Calculated properties

| formula | space group | case | functional | remark | result |
|---|---|---|---|---|---|
| Hf2SnSe5Te | Cm | neutral Sn interstitial, 27-atom cell | HSE06+D3(BJ) | - | calculated gap between the highest occupied and lowest unoccupied levels 0.000 eV |
| Ti4Pd(001) surface | I4/mmm | slab thickness = 8.5 Å | PBEsol | - | workfunction 3.58 eV |
| ScCoZn | P31m | Pt substituting for Co (next to 6 Sc and 3 Zn), 1 in 9 | HSE06 | - | ΔE_sub -2.89 eV |
| SrPtIn | P213 | (001) surface, 7.0 Å film | r2SCAN | - | mean nearest-neighbour distance 2.728 Å; separation of the film's two opposite outermost atomic planes 5.761 Å; shortest nearest-neighbor distance 2.601 Å |
| FrCs3H4O4 | P1 | - | PBEsol | doubtful | hole effective mass (harmonic mean over directions) 2.436 mₑ |
| PtNiCu2 | P4mm | - | HSE06 | doubtful | magnetic moment per atom 0.32 μB per atom |
| In2Cu2Sn(001) surface | C2/c | slab thickness = 5.7 Å | r2SCAN | - | calculated band gap 0.00 eV |
| Mn2Fe3Ni3 | P4mm | Co_Ni (next to 4 Fe, 4 Mn and 4 Ni), site fraction 1/12 | PET-OMat-S (machine-learned potential) | - | ΔE_sub 0.19 eV |
| MgCdSSe | P4/mmm | - | vdW-DF3-opt1 | doubtful: it includes the strain energy of another functional's geometry | formation energy from the elements -0.97 eV/atom |
| PtAl4Si | P4/mmm | Ga_Si, site fraction 1/4 | r2SCAN | - | a-axis lattice constant 4.232 Å; unit-cell edge length c 5.845 Å; mean dopant–neighbour distance over the 8 closest atoms 2.611 Å; atomic volume change ΔΩ/Ω_0 0.375 % |
| La2WO6 | P2_1/c | V_O× (site 1 of 3), supercell size: 36 atoms | PBEsol | - | total magnetic moment per cell 2 μB; maximum local spin moment 0.434 μB |
| Rb2ZrCl4Br2 | I4/m | - | PBEsol | without LO-TO splitting | maximum zone-center phonon frequency (no LO-TO splitting) 306 cm-1 |
| B2 RhAl | - | Zn_Rh, site fraction 1/32 | PBEsol | doubtful | ΔE_sub 2.56 eV |
| TiW2CrN2 | P4mm | - | PBEsol | - | V/N 11.0 Å³/atom |
| chalcopyrite AgTlS2 | - | - | PBEsol | - | bulk modulus K 58 GPa |
| Ca3CrN3(001) surface | Cmcm | slab thickness = 12.5 Å | MS-B86bl | - | CBM depth below vacuum 2.59 eV |
| BaCaY4O8 | F-43m | - | SevenNet-0 (machine-learned potential) | - | polycrystalline transverse sound velocity 2.722 km/s; Debye temperature from elastic constants 352.8 K |
| MgZrPdIn | F-43m | - | r2SCAN | - | V/N 19.3 Å³/atom |
| Sc5Pt4Zn | P4/mmm | - | HSE06 | - | DOS within ~0.2 eV of E_F 0.378 states/eV per atom |
| Pb7SnS6Se2 | P-1 | Ge_Pb (next to 5 S and 1 Se), site fraction 1/14 | HSE06 | doubtful: it includes the strain energy of another functional's geometry | ΔE_sub 0.90 eV |
| VPd2Au(11-20) surface | R3m | slab thickness = 4.1 Å | r2SCAN | - | workfunction 4.59 eV |
| Cs3RbSn4Bi4 | Cm | - | PET-OMat-S+D3(BJ) (machine-learned potential) | - | formation energy from the elements -0.27 eV/atom |
| BaZn2Al | R-3m | - | PBEsol | - | DOS within ~0.2 eV of E_F 0.649 states/eV per atom; average electron speed at the Fermi level 4.967 10⁵ m/s; G_H 21.87 GPa; VRH-averaged elastic modulus E 56.38 GPa; C11 91.75 GPa; C12 33.89 GPa |
| anorpiment (As2S3) | P-1 | Cd substituting for As (site 1 of 4), 1 in 16 | HSE06+D3(BJ) | doubtful: it includes the strain energy of another functional's geometry | ΔE_sub 1.13 eV |